crystal & system & theory & remark & quadrupole coupling C_Q of ¹⁷O [MHz] \\
\hline
low-density a-InGaZnO$_{4}$ (ρ = 4.75 g/cm³) & O atom (bonded to 1 In, 1 Ga and 1 Zn at 1.78 to 2.06 Å), sample 1, generated by quenching, no defect introduced & LAK on r²SCAN geometries & such values missed their lab check; a learned potential made the glass & 4.25 \\